Q: What does PBE0 give for monoclinic ordered In₀.₇₅Al₀.₂₅Sb (Cm) (Cm order with 33% unlike pairs) (remark: doubtful: it includes the strain energy of another functional's geometry)?
A: The E − E(Cm order, 42% unlike pairs) is 0.797 meV/atom.

Task: estimate the LDA result for tetragonal AlInRb₂Se₄ (I-42m).
Answer: calculated lowest direct bandgap 2.117 eV

Task: estimate the PBEsol result for hexagonal WFeN₂ (P-6m2) (+2.25% shear strain between [11-20] and [0001]).
Answer: net magnetic moment μ 0.00 μB/atom

Q: What does PET-OMat-S (machine-learned potential) give for monoclinic NiPdPt₂Si₄ (Pm) (+1% biaxial strain in the (001) plane)?
A: The average volume per atom is 14.6 Å³ per atom.

Task: estimate the PBEsol result for monoclinic Co₄MnW₃P₄ (Pm) (-0.8% biaxial strain in the (010) plane).
Answer: calculated E_gap 0.00 eV

Q: What does PET-OMAD-S (machine-learned potential) give for monoclinic Zr₆C₅ (C2/m)?
A: The GH is 127.6 GPa, the Hill-averaged Young's modulus is 302.5 GPa, the Poisson's ratio νH in the Hill approximation is 0.185, the longitudinal wave velocity of the polycrystalline aggregate is 7.101 km/s, the transverse sound velocity vt of the polycrystalline aggregate is 4.412 km/s and the Debye temperature ΘD from the average sound velocity is 600.9 K.

Task: estimate the PET-OMat-S (machine-learned potential) result for Zr5Al2C3 (R-3m).
Answer: GH 92.57 GPa, Hill-averaged Young's modulus 224.4 GPa, c11 265.7 GPa, c12 76.45 GPa, c13 59.34 GPa and c33 249.3 GPa

Task: estimate the CHGNet 0.3.0+D3(BJ) (machine-learned potential) result for rhombohedral ordered In₀.₅Al₀.₅N (R-3m) (+1% biaxial strain in the (0001) plane, other dimensions held).
Answer: total energy per atom referenced to zero strain 3.034 meV/atom and avg. in-plane stress (+ = tension) 4.692 GPa

Q: What does BLYP give for tetragonal AlRhTi₂ (P4/mmm)?
A: The density of states N(E) averaged over approximately EF ± 0.2 eV is 1.093 states/eV per atom and the mean Fermi velocity ⟨vF⟩ is 3.292 10⁵ m/s.

Task: estimate the LDA result for Mn2SnMoO7 (Cm) (+1% biaxial strain in the (001) plane).
Answer: maximum spin magnetic moment on a single atom 4.204 μB, total energy per atom referenced to zero strain 1.077 meV/atom and avg. in-plane stress (+ = tension) 1.469 GPa

Q: What does PBE give for orthorhombic AlGaNP (Pmm2) (+0.5% biaxial strain in the (010) plane)?
A: The a-axis length is 3.529 angstrom, the b lattice parameter is 3.559 angstrom, the lattice constant c is 4.975 angstrom, the mass density is 3.765 g/cm³, the mean NN distance is 2.091 angstrom and the shortest center-to-vertex distance in the N coordination polyhedron is 1.987 angstrom.

Q: What does PET-MAD-S 1.6 (machine-learned potential) give for hexagonal ordered Ge₀.₇₅Si₀.₂₅ (P6₃mc) (+1.5% shear strain between [0001] and [1-100]) (remark: without LO-TO splitting)?
A: The top zone-centre optical mode is 392 cm^-1.